{"formula": "alpha-Al2O3", "sg": "R-3c", "case": "Ga on Al's site next to Ge on Al's site, charge 0, spin 1/2, about C3 symmetry, nucleus: O with 3 Al at 1.83 to 1.96 Å and 1 Ge at 1.97 Å, 1.97 Å from the atom with the most spin, mean of 3 alike", "xc": "HSE06", "remark": "this charge is never the stable one", "¹⁷O isotropic hyperfine coupling constant [MHz]": -134, "uniaxial hyperfine constant b of the oxygen-17 nucleus (A∥ = a + 2b) [MHz]": -20.0, "¹⁷O quadrupolar coupling constant C_Q [MHz]": 2.57, "asymmetry of the EFG tensor": 0.67, "atomic spin population (Voronoi partitioning) [electrons]": 0.119, "s-projected spin magnetization within the atom's PAW sphere [electrons]": 0.015}
{"formula": "unmodified gold (111)", "case": "ordered monolayer of the alkyne C8H6 (R-C≡CH → RCC* + ½ H2, R = phenyl), molecules packed at 4.58 per nm², 2 to a cell", "xc": "BEEF-vdW on rev-vdW-DF2 geometries", "remark": "this kind of calculation missed its lab check; such changes were mostly too negative; without the herringbone reconstruction", "work function difference (coated minus uncoated) [eV]": -1.85}
{"formula": "F-decorated N dangling bond with two Si neighbours near the interface of Si3N4 on the polar surfaces of GaN", "case": "N-face (000-1) GaN/a-Si3N4 interface 2, 2.5 Å into the Si3N4", "xc": "HSE06", "remark": "one site in one model; the site was built around H, so may be tight; a lower structure may be missing; the passivant doesn't stay bonded at the defect; the defect moves or rebonds away from this site; not checked against measurements", "energy required to remove the F atom to a free neutral atom at fixed defect charge +1 [eV]": 5.62, "energy required to remove the F atom to a free neutral atom at fixed defect charge 0 [eV]": 5.20, "energy gain upon attaching an isolated fluorine atom with the electron chemical potential at the VBM of GaN [eV]": 6.40, "E_bind(F) (isolated-atom reference, exothermic positive, E_F at midgap of GaN) [eV]": 5.62, "F binding energy E_b (free-atom reference, positive if bound, E_F at the GaN CBM) [eV]": 3.92}
{"formula": "reaction Ru(dmbd)(CO)3* → Ru(CH3C(CH)C(CH2)CH3)(CO)3* + H* on Ru(0001) precovered with 7.5 NH per nm²", "case": "1.59 nm² cell, dmbd: 2,3-dimethylbutadiene", "xc": "harmonic transition-state theory on optB88-vdW//rev-vdW-DF2", "remark": "the same calculation in rev-vdW-DF2 missed its lab check on clean surfaces' barriers; a ligand is bound by another atom than usual; the layer has a lower arrangement that the search missed; may be too fast, as any rise to the separated fragments isn't counted", "log10 of the forward rate coefficient in s⁻¹ at 200 °C": 4.6, "log10 of the forward rate coefficient in s⁻¹ at 300 °C": 6.2, "log10 of the forward rate coefficient in s⁻¹ at 400 °C": 7.4}